Within r2SCAN+rVV10, a PtIn₂(111) [Fm3̄m]/BN(0001) [P6₃/mmc] stack (remark: this method failed a lab check: work of separation) is found to have a separation work of 0.354 J/m2.
a MoO₂(100) [P4₂/mnm]/W(110) [Im3̄m] stack, coincidence cell 3 was studied in r2SCAN+rVV10, where its separation work equals 3.32 J/m2, its shortest interatomic distance across the interface equals 1.88 Å and its work function of MoO₂ minus that of W equals 1.39 eV.